Calculated properties

| crystal | symmetry | method | result |
|---|---|---|---|
| Ag5Mg | C2/m, monoclinic | DFT-r2SCAN | ρλ along the worst axis 10.2 ×10⁻¹⁶ Ω m² |
| Ir2TiGe | I4/mmm | DFT-r2SCAN | ρλ along the worst axis 63.4 ×10⁻¹⁶ Ω m² |
| ordered TiIn0.2Al0.8 | P4/mmm, tetragonal | DFT-r2SCAN | ρλ along the worst axis 37.7 ×10⁻¹⁶ Ω m² |
| Ta2ZrSe6 | C2/m, monoclinic | r2SCAN+rVV10 | ρλ along the worst axis 149 ×10⁻¹⁶ Ω m² |
| Sn3In4AgBa2 | P-4m2, tetragonal | DFT-r2SCAN | ρλ along the worst axis 113 ×10⁻¹⁶ Ω m² |
| Ga2ZnMgCa | I-4m2, tetragonal | DFT-r2SCAN | ρλ along the worst axis 13.3 ×10⁻¹⁶ Ω m² |
| BaNbRuAs2 | I-4m2 | DFT-r2SCAN | ρλ along the worst axis 111 ×10⁻¹⁶ Ω m² |
| CoSc3 | Pnma, orthorhombic | DFT-r2SCAN | ρλ along the worst axis 41.4 ×10⁻¹⁶ Ω m² |
| PtNiZr | Cmcm, orthorhombic | DFT-r2SCAN | ρλ along the worst axis 17.7 ×10⁻¹⁶ Ω m² |
| MoIr2Al8 | Immm | DFT-r2SCAN | ρλ along the worst axis 150 ×10⁻¹⁶ Ω m²; spin polarisation of the current 27 % |
| ZnNi3Ta2 | P63/mmc, hexagonal | DFT-r2SCAN | ρλ along the worst axis 16.8 ×10⁻¹⁶ Ω m²; spin polarisation of the current -7 % |
| Pd7B3 | P63mc, hexagonal | DFT-r2SCAN | ρλ along the worst axis 27.5 ×10⁻¹⁶ Ω m² |
| RhFe2O | P3m1, trigonal | DFT-r2SCAN | ρλ along the worst axis 310 ×10⁻¹⁶ Ω m² |
| TiScP2 | R-3m, rhombohedral | DFT-r2SCAN | ρλ along the worst axis 13.2 ×10⁻¹⁶ Ω m² |
| Au4La3Ba | Pm, monoclinic | DFT-r2SCAN | ρλ along the worst axis 23.5 ×10⁻¹⁶ Ω m² |
| Sn3IrMg | C2/m, monoclinic | DFT-r2SCAN | ρλ along the worst axis 36.3 ×10⁻¹⁶ Ω m² |